Task: estimate the r2SCAN meta-GGA result for ThGe (P6₃/mmc, hexagonal).
Answer: bulk modulus B 84 GPa

Q: What does r2SCAN meta-GGA give for Sr₂Hf₇C₇O₂ (I4/mmm, tetragonal)?
A: The bulk modulus B is 136 GPa.

Q: What does r2SCAN meta-GGA give for YBi₃O₆ (Im-3m, cubic)?
A: The bulk modulus B is 101 GPa.

Q: What does r2SCAN meta-GGA give for Gd2Th2UO10 (Immm)?
A: The bulk modulus B is 194 GPa.

Task: estimate the r2SCAN meta-GGA result for Mn₁₇Ge₃As₄ (P4mm, tetragonal).
Answer: bulk modulus B 60 GPa

Q: What does r2SCAN+rVV10 give for TaTe₄ (tantalum tetratelluride) (P4/mcc, tetragonal)?
A: The bulk modulus B is 42 GPa.

Q: What does r2SCAN+rVV10 give for ordered HfTe₀.₅S₁.₅ (C2/m, monoclinic)?
A: The bulk modulus B is 29 GPa.

Q: What does r2SCAN+rVV10 give for TeS (P3221)?
A: The bulk modulus B is 20 GPa.